Task: estimate the r2SCAN+U result for wolframite-type MnMoO4.
Answer: net magnetization 0.00 μB/atom

Q: What does r2SCAN+U+rVV10 give for Mn2ZrSi4O12 [P4/nbm]?
A: The net magnetization is 0.00 μB/atom.

Task: estimate the r²SCAN result for Cr1 O6 V1 W1 [P42nm].
Answer: net magnetization 0.00 μB/atom

Q: What does r²SCAN give for SmIr2P2 [P3121] (remark: 4f moments left out)?
A: The net magnetization is 0.00 μB/atom.

Task: estimate the r²SCAN result for Al2 Sn2 Sr1 [P-3m1].
Answer: net magnetization 0.00 μB/atom

Q: What does r²SCAN give for rhombohedral BaBiO3?
A: The net magnetization is 0.00 μB/atom.

Task: estimate the r²SCAN result for B1 Ir3 La1 Pb1 [P6/mmm].
Answer: net magnetization 0.00 μB/atom

Task: estimate the r²SCAN result for TcO2·2H2O [C2/c].
Answer: net magnetization 0.00 μB/atom